First-principles data

RhAl(110) slab with Al/Rh termination and an AlCl adsorbate layer (1.01 nm² of surface per periodic cell) was studied in r²SCAN+rVV10//rev-vdW-DF2 (remark: not checked against measurements; the surface itself rearranges), where its E_ads per adsorbate at 9.9 nm⁻² (average, negative = bound) equals -3.08 eV and its E_ads per adsorbate at 10.9 nm⁻² (average, negative = bound) equals -2.79 eV. Within B2GP-PLYP-D3(BJ)//ωB97X-D3(BJ), the gas-phase dissociation SiF3(dmae) → SiF2(dmae) + F (dmae: 2-dimethylaminoethoxo) (remark: not checked against measurements) is found to have a bond dissociation energy D_0 of 6.80 eV. Within r²SCAN+rVV10, an unsupported 6-cation-layer HfO2 (100) slab cleaved from the monoclinic P21/c phase (biaxial strain ε = +3%, bare surfaces) (remark: not checked against measurements) is found to have a bulk in-plane stress parallel to the 5.34 Å cell axis at the film's strain (negative if compressive) of 12.88 GPa, an in-plane stress perpendicular to the 5.34 Å cell edge in the bulk crystal at the same strain (tensile positive) of 10.70 GPa, a magnitude of the in-plane shear stress along the 5.34 Å cell edge in the bulk crystal at the same strain of 0.01 GPa, a surface stress σs parallel to the 5.34 Å side of the cell (+ tensile, − compressive) of -0.77 N/m, a surface stress τ transverse to the 5.34 Å unit-cell edge (τ > 0 tensile) of -0.11 N/m and an absolute value of the shear surface stress τxy with x parallel to the 5.34 Å lattice vector of 0.00 N/m. Within r2SCAN, an H atom (neighbours Ga at 1.58 Å (which has 3 O), Ga at 1.73 Å (5 O); nearest O at 2.46 and 2.48 Å) at an O vacancy holding one H (charge 0; as H on metal; the missing O was bonded to 3 Ga; nearest metals Ga at 2.2 Å, Ga at 2.4 Å, Ga at 2.6 Å, Ga at 3.1 Å and Ga at 3.3 Å) in amorphous form of Ga2O3 (remark: not checked against measurements; a learned potential made the glass; this form is never the stable one in HSE06) is found to have a one-third of the trace of the ¹H hyperfine tensor of 11.5 MHz, a principal ¹H hyperfine coupling constant of least magnitude of 10.2 MHz, a principal value of A(¹H) with the second-largest magnitude of 11.1 MHz and an A_max(¹H) (hyperfine principal value of largest magnitude) of 13.2 MHz. the gas-phase dissociative electron attachment e⁻ + EtCHO → C2H5⁻ + HCO (parent molecule: propanal) was studied in B2GP-PLYP-D3(BJ)//ωB97X-D3(BJ) (remark: not checked against measurements), where its thermochemical threshold at 0 K equals 3.77 eV. Within r2SCAN, an O atom (bonded to 3 In; 3.71 Å from the defect) at interstitial H (charge -1; as a hydroxyl; nearest metals In at 2.5 Å, In at 2.5 Å, In at 2.7 Å, Zn at 2.8 Å and Zn at 2.8 Å) in amorphous InGaZnO4 (cooled at 3 K/ps) (remark: such values missed their lab check; a learned potential made the glass; it may ionize in a larger cell; metals trap two of the electrons, and in HSE06 such forms are almost never as stable as charge +1; includes a lasting rearrangement of the glass) is found to have a ¹⁷O QCC (C_Q) of 3.42 MHz and an electric field gradient asymmetry parameter of 0.27. wurtzite AlN with In on 16.7% of the cation sites (stress-free, one quasi-random Al40In8N48 cell, single domain) was studied in r²SCAN+rVV10 (remark: not checked against measurements), where its piezoelectric tensor element e33 equals 1.37 C/m², its piezoelectric tensor element e31 equals -0.60 C/m², its piezoelectric tensor element e15 equals -0.36 C/m² and its e31,eff of a substrate-clamped thin film equals -1.00 C/m². the gas-phase abstraction Ru(CH2CHCHCH2)(PhEt) + OH → Ru(cyclo[C(CH2CH2)CHCHCHCHCH])(CH2CHCHCH2) + H2O (PhEt: ethylbenzene) was studied in ωB97M-V//ωB97X-D3(BJ) (remark: this method missed its lab check on activation energies), where its H(TS) − H(separated reactants) at 298 K on the doublet (S = 1/2) surface equals -16.3 kJ mol⁻¹. BaCu2Ga (R-3m, No. 166) (crystal structure from r2SCAN) was studied in LAK + Boltzmann transport with a constant mean free path (remark: not checked against measurements), where its transverse ordinary magnetoresistance Δρ/ρ0 (three-axis mean, B × mean free path = 100 T·nm) equals 1.4 %, its transverse ordinary magnetoresistance Δρ/ρ0 (three-axis mean, B × mean free path = 1000 T·nm) equals 44 %, its orbital LMR at B × MFP = 100 T nm (mean of three axes) equals 0.42 % and its orbital LMR at B × MFP = 1000 T nm (mean of three axes) equals 12 %. the gas-phase reaction TaEt5 → TaHEt4 + C2H4 was studied in transition-state theory on r²SCAN-D4//ωB97M-V (remark: not checked against measurements; the saddle lies below the separated products), where its lg(k∞/s⁻¹) at T = 200 °C equals 1.6, its lg(k∞/s⁻¹) at T = 300 °C equals 3.6 and its lg(k∞/s⁻¹) at T = 400 °C equals 5.0. Within r2SCAN, an O atom (bonded to 3 In at 2.05 to 2.12 Å) in amorphous indium gallium zinc oxide with an atomic ratio of In:Ga:Zn = 4:2:3 (quenched sample no. 6, free of defects) (remark: such values missed their lab check; a learned potential made the glass) is found to have a ¹⁷O QCC (C_Q) of 6.24 MHz and an electric field gradient asymmetry parameter of 0.54. Within RPBE, an arsenic atom occupying a silicon lattice site (As_Si) in C54 TiSi2 (Fddd, No. 70) (remark: not checked against measurements) is found to have an algebraically smallest eigenvalue of Pij, the elastic dipole tensor (positive if the crystal expands) of 1.1 eV, an intermediate eigenvalue of the elastic dipole tensor (positive for lattice expansion) of 2.3 eV and a highest principal component of the elastic dipole tensor, P_max (positive for expansion of the host) of 2.6 eV. the nitrogen–oxygen neutral-atom pair in isolation (collision treated classically, repulsive wall only, lowest state found, as a function of relative translational energy) was studied in scalar-relativistic CCSD(T) (remark: not checked against measurements), where its MTCS at 100 eV equals 1.14 Å², its MTCS at 300 eV equals 0.658 Å², its MTCS at 1000 eV equals 0.264 Å² and its MTCS at 3000 eV equals 0.0884 Å². substitutional C on the Se sublattice next to an adjacent V_Se in the same Se sublayer of unsupported monolayer 2H-WSe2 was studied in rev-vdW-DF2 (remark: a lower bound, as the guest's own compounds aren't counted; not checked against measurements), where its E_f(q=0) under W-rich conditions with graphite as the C reference equals 4.13 eV and its E_f(q=0) under Se-rich conditions with graphite as the C reference equals 5.61 eV. CH3* on Ru(10-15) was studied in detailed balance with unit sticking on r²SCAN+rVV10//rev-vdW-DF2 (remark: the same calculation in rev-vdW-DF2 missed its lab check on binding energies), where its lg(k_des/s⁻¹) at T = 200 °C equals -10.7, its lg(k_des/s⁻¹) at T = 300 °C equals -6.0 and its lg(k_des/s⁻¹) at T = 400 °C equals -2.8. Within r2SCAN, an In atom (bonded to 6 O; 2.92 Å from the defect) at an O vacancy holding two H (charge +2; as one H on metal and a hydroxyl; the missing O was bonded to 4 In; nearest metals In at 2.1 Å, In at 2.2 Å, In at 2.7 Å, In at 3.1 Å and In at 3.5 Å) in amorphous indium zinc oxide with an atomic In:Zn ratio of 2:1 (remark: such values missed their lab check, which had only other elements; a learned potential made the glass) is found to have a ¹¹⁵In quadrupolar coupling constant C_Q of -210 MHz and an electric field gradient asymmetry parameter of 0.47.